Calculated properties

compound; case; method; remark; Ti-N separation at the saddle point for the dissociating bond [Å]; imaginary frequency of the transition state (magnitude, rigid slab) [1/cm]; net QTAIM charge on the adsorbate in the transition state [e]; zero-point energy correction to the forward activation energy [eV]
reaction Ti(NH3)CpCl* → TiCpCl* + NH3* on N/Ti-terminated TiN(100); -; rev-vdW-DF2; -; 2.73; 65; 0.02; -0.03
the reaction Ti(N(CH3)2)3(Cp)* → Ti(N(CH3)2)2(Cp)* + N(CH3)2* on Si-terminated C54-TiSi2(111) precovered with 4.4 I per nm²; 1.82 nm² cell; rev-vdW-DF2; the layer rearranges into a higher form than its reference, and a lower one may exist; 3.74; 137; -0.17; 0.04